First-principles data

According to rev-vdW-DF2, MoN(CO)2 adsorbed on Mo/N-terminated β-Mo2N(001) (remark: some starts fell apart, so it may be short-lived) has an adsorbate Mo–O bond length of 2.27 Å, a d_max(C-O) within the adsorbate of 1.26 Å and an adsorbate Mo–N bond length of 1.90 Å. According to rev-vdW-DF2, MoOCl₃ adsorbed on the Si-terminated (112) surface of tetragonal MoSi₂ (remark: some starts fell apart, so it may be short-lived) has an adsorbate Mo–O bond length of 2.09 Å. According to rev-vdW-DF2, Mo(OH)Cl₄ adsorbed on the Si-terminated Mo₃Si(110) surface has an adsorbate Mo–O bond length of 2.19 Å and an adsorbate O–H bond length of 0.98 Å. According to rev-vdW-DF2, the Mo(CH₃C(O)CHC(CH₂)O) adspecies on (321)-oriented Mo has an adsorbate Mo–O bond length of 1.99 Å and a d_max(C-O) within the adsorbate of 1.40 Å.